First-principles data

* β-ZrF₄(100) bearing one additional ZrF₄ unit, reaction Zr(CF3COO)4* → Zr(CF3COO)4(g) at the added Zr atom (originally bonded to 6 F), 1.54 nm² surface cell: rev-vdW-DF2//r2SCAN+rVV10 (remark: not checked against measurements; a state may be metastable) energy change on desorption of the etch product 2.76 eV